Calculated properties

MACE-MPA-0 (machine-learned potential) gives Cs2Rb2IrCuC4 (space group P3m1) a mean atomic volume of 27.4 Å³/atom.